Simulation summary

At the DFT-HSE06 level, the (0001) surface of Pt2ZnGe2 (space group P-3m1) (10.3 Å film) (remark: doubtful) shows a WF of 4.71 eV.
At the DFT-HSE06 level, the (112̄0) surface plane of NbHf₂TiC₄ (space group R3m) (d_slab = 4.8 Å) (remark: doubtful: it includes the strain energy of another functional's geometry) shows an E_surf of 3.91 J/m².
According to DFT-PBEsol, a neutral La-on-Ir antisite defect (LaIr) in Al₃Ir₂La (space group Cmcm) (24-atom supercell, referenced to the pure elements) has a defect formation enthalpy ΔH_f of 3.82 eV.
According to DFT-r2SCAN, a neutral Si vacancy defect (VSi) (next to 1 Mo, 5 Si and 4 W) in MoWTaSi₆ (space group I4mm) (36-atom supercell, referenced to the pure elements) (remark: doubtful) has a defect formation enthalpy ΔH_f of 2.93 eV.
According to DFT-PBEsol, Zr₂Ge (space group I4/mmm) has a ΔH_f of -0.77 eV per atom.
At the DFT-PBEsol level, the (110) surface plane of InIrO₄ (space group I4₁md) (d_slab = 9.3 Å) shows an electron affinity (EA) of 6.16 eV.
At the DFT-PBEsol level, Al₃CuY₂ (space group P6₃/mmc) shows a stiffness matrix element C33 of 164.3 GPa, a stiffness matrix element C44 of 52.38 GPa, a ν_H of 0.222, a longitudinal sound speed in the polycrystalline material of 5.896 km s⁻¹, a transverse sound velocity v_t of the polycrystalline aggregate of 3.525 km s⁻¹ and an elastic-constant Debye temperature T_D of 436.7 K.
At the DFT-r2SCAN level, substitutional Ir on the Cu site (IrCu) in chalcopyrite copper indium sulfide (1 in every 8 substituted) (remark: doubtful: the moment doesn't fit the electron count, so bands are partly filled on this k-mesh) shows a calculated highest occupied to lowest unoccupied eigenvalue gap of 0.000 eV.
At the r²SCAN-L level, Ge substituting for Si (site 1 of 3) in Sr2Pt3GaSi4 (space group C222) (1 in 12) shows a mean density of states in a window of roughly ±0.4 eV centred on E_F of 0.374 states/eV per atom.
At the optB88-vdW level, SnPd₂BaSb (space group P4/nmm) shows a mean density of states in a window of roughly ±0.4 eV centred on E_F of 0.531 states/eV per atom.
According to DFT-HSE06, Au₅LuY₂ (space group Amm2) has a mean density of states in a window of roughly ±0.4 eV centred on E_F of 0.455 states/eV per atom.
According to r²SCAN+rVV10, RhGe₄ (space group P3₁21) has a mean density of states in a window of roughly ±0.4 eV centred on E_F of 0.234 states/eV per atom.